First-principles data

* borophosphosilicate glass with three B and two P to 14 Si (modelled as Si28B6P4O75), one Ar atom, at one cell's lowest site, centred 3.01 Å from the nearest atom of the undisturbed glass, closest contact Ar to O 3.09 Å: PBE0-D3(BJ) on r2SCAN+rVV10 geometries (remark: not checked against measurements; the glass is a bond-switching model) E_sol (vs. free gas, < 0 if bound) -0.18 eV
* intermetallic OsAl (space group Pm-3m, cubic), fluorine trapped by the aluminum vacancy, F coordinated by 2 Al, one Os displaced from its lattice site onto the Al sublattice, vacancy formation energy included, referenced to F2 gas and elemental Al: RPBE on rescaled r2SCAN geometries (remark: not checked against measurements) energy of solution ΔE_sol (ZPE not included) 1.27 eV, energy of solution corrected for zero-point vibrations using r2SCAN frequencies 1.27 eV
* Zr (space group P6_3/mmc, hexagonal), substitutional Si impurity: PBEsol on r2SCAN geometries (remark: not checked against measurements) Si defect formation energy (reference: elemental bulk Si) -1.23 eV
* amorphous SiO2 network, one Cl2 molecule, deepest energy well in a single cell, centered 3.43 Å from the closest atom of the undisturbed matrix, with a closest contact of 2.90 Å between Cl and O: r2SCAN+rVV10 (remark: not checked against measurements; a learned potential made the glass) E_sol (vs. free gas, < 0 if bound) -0.63 eV, zero-point vibrational energy (ZPVE) correction to the solution energy 0.02 eV
* intermetallic Ru2Al3 (space group I4/mmm, tetragonal), chlorine trapped by the aluminum vacancy, most favorable of the nonequivalent Al sites, Cl surrounded by 4 Ru and 5 Al, counting the cost of creating the vacancy, Cl supplied by HCl with H2 evolution, Al chemical potential from its elemental phase: r2SCAN+rVV10 on rescaled r2SCAN geometries (remark: not checked against measurements) energy of solution ΔE_sol (ZPE not included) 3.71 eV, energy of solution corrected for zero-point vibrations using r2SCAN frequencies 3.72 eV
* organosilicate glass (SiCOH) with one methyl group to each Si (modelled as Si22C22O33H66), one NH3 molecule, at one cell's lowest site, centred 2.37 Å from the nearest atom of the undisturbed glass, closest contact H to O 2.27 Å: rev-vdW-DF2 on r2SCAN+rVV10 geometries (remark: not checked against measurements; the glass is a bond-switching model) E_sol (vs. free gas, < 0 if bound) -0.38 eV
* TaN (space group P-6m2), interstitial Ru: PBEsol on r2SCAN geometries (remark: not checked against measurements) Ru defect formation energy (reference: elemental bulk Ru) 11.42 eV
* interstitial Ru in amorphous Zn2SiO4, total charge +2, EF halfway between the band edges, sample mean over cells with the metal at each cell's lowest-energy site: PBEsol on r2SCAN geometries (remark: not checked against measurements; a learned potential made the glass) solution energy with respect to elemental bulk Ru 2.38 eV, solution energy relative to a free Ru atom -5.38 eV